Simulation summary

formula	system	theory	remark	result
superlattice of alternating (001) layers of perovskite SrTiO<sub>3</sub> and BaZrO<sub>3</sub>	3 and 1 cation planes in turn, stress-free, space group Pc, pseudocubic axes a ≤ b	r2SCAN+rVV10	not checked against measurements; omits the quantum motion that keeps real SrTiO3 non-polar	average polar displacement of Ti along a 0.109 angstrom; mean Ti polar displacement along the b axis 0.109 angstrom; average c-axis polar displacement of titanium atoms 0.041 angstrom
8-formula-unit SrTiO<sub>3</sub> perovskite supercell with 6 Y substituted for Sr and 6 Al for Ti	one quasirandom cell at its zero-stress lattice parameters, Pm space group, pseudocubic axes ordered a ≤ b ≤ c	DFT-LDA	not checked against measurements; omits the quantum motion that keeps real SrTiO3 non-polar; includes local shifts around the defects	average polar displacement of Ti along a 0.000 angstrom; mean Ti polar displacement along the b axis 0.019 angstrom; average c-axis polar displacement of titanium atoms 0.010 angstrom; P<sub>ionic</sub> from formal oxidation states 1.1 μC/cm²